Simulation summary

When the reaction MoO2Cl2 → MoO2Cl* + Cl* at a full inhibitor layer of butanethiol (bound by BuSH → C4H9S* + ½ H2; 5.7 per nm²), less one molecule per cell, on pristine Ir(111) (1.59 nm² supercell, gas pressure 10 Pa) is calculated with transition-state theory on optB88-vdW//r2SCAN+rVV10 (remark: not checked against measurements; from a constrained structure, not a true saddle; the adsorbed precursor is ionized, so this holds only at about one per cell; the product can fall back, so it assumes a further step that takes 1 s; the top may be a constrained point on the way into the layer; with estimated vibrations), the log10 of the net turnover frequency in s⁻¹ at 250 °C, neglecting competing reactions is 1.8, the log10 of the net turnover frequency in s⁻¹ at 400 °C, neglecting competing reactions is -1.6 and the log10 of the net turnover frequency in s⁻¹ at 550 °C, neglecting competing reactions is -3.8.